Calculated properties

CaMgS2 (calcium magnesium sulfide) (#166) was studied in DFT-PBEsol, where its single-crystal elastic constant C33 equals 125.3 GPa, its single-crystal elastic constant C44 equals 47.47 GPa, its Poisson's ratio from the Hill-averaged bulk and shear moduli equals 0.239, its vL (polycrystal) equals 6.893 km/s, its speed of sound (shear waves, polycrystal) equals 4.039 km/s and its ΘD (elastic) equals 492.9 K.
Within DFT-PBEsol, LiYS2 (lithium yttrium sulfide) (#122) is found to have a single-crystal elastic constant C33 of 52.18 GPa, a single-crystal elastic constant C44 of 10.98 GPa and a Poisson's ratio from the Hill-averaged bulk and shear moduli of 0.428.
Cd4SnS5 (I4/mmm) was studied in DFT-PBEsol, where its single-crystal elastic constant C33 equals 136.7 GPa, its single-crystal elastic constant C44 equals 29.58 GPa, its Poisson's ratio from the Hill-averaged bulk and shear moduli equals 0.316, its vL (polycrystal) equals 4.507 km/s, its speed of sound (shear waves, polycrystal) equals 2.339 km/s and its ΘD (elastic) equals 285.3 K.
ReMo3Se8 (rhenium molybdenum selenide) (#187) was studied in rVV10, where its single-crystal elastic constant C33 equals 57.01 GPa, its single-crystal elastic constant C44 equals 14.88 GPa and its Poisson's ratio from the Hill-averaged bulk and shear moduli equals 0.248.
ordered ZrSe1.5Te0.5 (#156) was studied in HSE06+D3(BJ), where its single-crystal elastic constant C33 equals 64.10 GPa, its single-crystal elastic constant C44 equals 20.92 GPa and its Poisson's ratio from the Hill-averaged bulk and shear moduli equals 0.200.
Within DFT-PBEsol, Cu1 La1 O1 S1 (#129) is found to have a single-crystal elastic constant C33 of 119.1 GPa, a single-crystal elastic constant C44 of 42.86 GPa, a Poisson's ratio from the Hill-averaged bulk and shear moduli of 0.289, a vL (polycrystal) of 4.941 km/s, a speed of sound (shear waves, polycrystal) of 2.693 km/s and a ΘD (elastic) of 353.2 K.
Within DFT-PBEsol, ordered GeS1.75Te0.25 (#160) is found to have a single-crystal elastic constant C33 of 102.0 GPa, a single-crystal elastic constant C44 of 8.14 GPa, a Poisson's ratio from the Hill-averaged bulk and shear moduli of 0.370, a vL (polycrystal) of 3.919 km/s, a speed of sound (shear waves, polycrystal) of 1.779 km/s and a ΘD (elastic) of 219.8 K.
Within DFT-PBEsol, LaSc2Mg3 (P4/mmm) is found to have a single-crystal elastic constant C33 of 56.03 GPa, a single-crystal elastic constant C44 of 43.54 GPa, a direction-averaged Drude plasma frequency of 2.747 eV, a basal-plane Drude plasma energy ħω_p of 2.961 eV, a Drude plasma frequency for light polarized along c of 2.260 eV and a direction-averaged ρλ of 19.65 10⁻¹⁶ Ω m².
Within DFT (r2SCAN), AlIn5N6 (aluminum indium nitride) (#146) is found to have a single-crystal elastic constant C33 of 251.2 GPa, a single-crystal elastic constant C44 of 58.71 GPa, a Poisson's ratio from the Hill-averaged bulk and shear moduli of 0.308, an empirical-model Hv of 9.894 GPa, a vL (polycrystal) of 6.037 km/s and a speed of sound (shear waves, polycrystal) of 3.178 km/s.
Within DFT-PBEsol, SrPt3Ga2 intermetallic (#191) is found to have a single-crystal elastic constant C33 of 284.7 GPa, a single-crystal elastic constant C44 of 61.00 GPa, a Poisson's ratio from the Hill-averaged bulk and shear moduli of 0.289, a vL (polycrystal) of 4.372 km/s, a speed of sound (shear waves, polycrystal) of 2.381 km/s and a ΘD (elastic) of 301.4 K.
Within DFT-PBEsol, Zn2LaAs2 (zinc lanthanum arsenide) (#164) is found to have a single-crystal elastic constant C33 of 116.4 GPa, a single-crystal elastic constant C44 of 35.07 GPa, a direction-averaged Drude plasma frequency of 3.976 eV, a basal-plane Drude plasma energy ħω_p of 4.743 eV, a Drude plasma frequency for light polarized along c of 1.560 eV and a direction-averaged ρλ of 19.25 10⁻¹⁶ Ω m².
ZrRh2 intermetallic (#194) was studied in DFT-PBEsol, where its single-crystal elastic constant C33 equals 374.5 GPa, its single-crystal elastic constant C44 equals 38.98 GPa, its direction-averaged Drude plasma frequency equals 3.584 eV, its basal-plane Drude plasma energy ħω_p equals 3.151 eV, its Drude plasma frequency for light polarized along c equals 4.322 eV and its direction-averaged ρλ equals 16.10 10⁻¹⁶ Ω m².
LaRu2Si2B (P4/mmm) was studied in hybrid DFT (HSE06), where its single-crystal elastic constant C33 equals 308.9 GPa, its single-crystal elastic constant C44 equals 89.05 GPa, its Poisson's ratio from the Hill-averaged bulk and shear moduli equals 0.229, its vL (polycrystal) equals 6.788 km/s, its speed of sound (shear waves, polycrystal) equals 4.023 km/s and its ΘD (elastic) equals 533.4 K.
Within DFT-PBEsol, SrLaIr intermetallic (#156) is found to have a single-crystal elastic constant C33 of 29.07 GPa, a single-crystal elastic constant C44 of 6.34 GPa, a direction-averaged Drude plasma frequency of 2.332 eV, a basal-plane Drude plasma energy ħω_p of 2.342 eV, a direction-averaged ρλ of 37.46 10⁻¹⁶ Ω m² and an ab-plane ρ × λ of 38.07 10⁻¹⁶ Ω m².
BiCuO2 (bismuth copper oxide) (#194) was studied in DFT-PBEsol, where its single-crystal elastic constant C33 equals 199.9 GPa, its single-crystal elastic constant C44 equals 7.56 GPa, its Poisson's ratio from the Hill-averaged bulk and shear moduli equals 0.418, its vL (polycrystal) equals 4.217 km/s, its speed of sound (shear waves, polycrystal) equals 1.583 km/s and its ΘD (elastic) equals 207.7 K.
Hf2TiC3 (I4/mmm) was studied in DFT-PBEsol, where its single-crystal elastic constant C33 equals 549.0 GPa, its single-crystal elastic constant C44 equals 166.4 GPa, its Poisson's ratio from the Hill-averaged bulk and shear moduli equals 0.205, its vL (polycrystal) equals 6.886 km/s, its speed of sound (shear waves, polycrystal) equals 4.193 km/s and its ΘD (elastic) equals 610.5 K.
Ca2RhAuN (P4/mmm) was studied in hybrid DFT (HSE06), where its single-crystal elastic constant C33 equals 341.5 GPa, its single-crystal elastic constant C44 equals 33.21 GPa, its Poisson's ratio from the Hill-averaged bulk and shear moduli equals 0.271, its vL (polycrystal) equals 4.615 km/s, its speed of sound (shear waves, polycrystal) equals 2.589 km/s and its ΘD (elastic) equals 320.9 K.
HfZr2Zn3 intermetallic (#123) was studied in DFT-PBEsol, where its single-crystal elastic constant C33 equals 157.1 GPa, its single-crystal elastic constant C44 equals 81.97 GPa, its Drude plasma frequency for light polarized along c equals 1.659 eV, its direction-averaged ρλ equals 59.53 10⁻¹⁶ Ω m², its ab-plane ρ × λ equals 55.80 10⁻¹⁶ Ω m² and its ρλ along the c-axis equals 68.75 10⁻¹⁶ Ω m².
Hf2Pd3Ag (P4mm) was studied in DFT-PBEsol, where its single-crystal elastic constant C33 equals 279.9 GPa, its single-crystal elastic constant C44 equals 72.56 GPa, its Poisson's ratio from the Hill-averaged bulk and shear moduli equals 0.327, its vL (polycrystal) equals 4.465 km/s, its speed of sound (shear waves, polycrystal) equals 2.263 km/s and its ΘD (elastic) equals 294.6 K.
Within DFT-PBEsol, BeAu2SiTe4 (I-4) is found to have a single-crystal elastic constant C33 of 76.30 GPa, a single-crystal elastic constant C44 of 32.08 GPa, a Poisson's ratio from the Hill-averaged bulk and shear moduli of 0.322, a vL (polycrystal) of 3.579 km/s, a speed of sound (shear waves, polycrystal) of 1.833 km/s and a ΘD (elastic) of 204.2 K.
Within DFT-PBEsol, Y4ZrCu (P4/mmm) is found to have a single-crystal elastic constant C33 of 84.93 GPa, a single-crystal elastic constant C44 of 36.44 GPa, a direction-averaged Drude plasma frequency of 2.957 eV, a basal-plane Drude plasma energy ħω_p of 3.363 eV, a Drude plasma frequency for light polarized along c of 1.902 eV and a direction-averaged ρλ of 15.87 10⁻¹⁶ Ω m².
Zr4AgAl3 intermetallic (#139) was studied in DFT-PBEsol, where its single-crystal elastic constant C33 equals 167.2 GPa, its single-crystal elastic constant C44 equals 85.80 GPa, its Poisson's ratio from the Hill-averaged bulk and shear moduli equals 0.341, its vL (polycrystal) equals 5.189 km/s, its speed of sound (shear waves, polycrystal) equals 2.548 km/s and its ΘD (elastic) equals 320.4 K.
Within DFT-PBEsol, B1 Bi1 Si2 (#122) is found to have a single-crystal elastic constant C33 of 127.4 GPa, a single-crystal elastic constant C44 of 67.10 GPa, a Poisson's ratio from the Hill-averaged bulk and shear moduli of 0.260, a vL (polycrystal) of 5.104 km/s, a speed of sound (shear waves, polycrystal) of 2.905 km/s and a ΘD (elastic) of 359.3 K.
W2Al intermetallic (#140) was studied in DFT-PBEsol, where its single-crystal elastic constant C33 equals 410.5 GPa, its single-crystal elastic constant C44 equals 122.9 GPa, its direction-averaged Drude plasma frequency equals 3.737 eV, its basal-plane Drude plasma energy ħω_p equals 2.999 eV, its Drude plasma frequency for light polarized along c equals 4.890 eV and its direction-averaged ρλ equals 14.54 10⁻¹⁶ Ω m².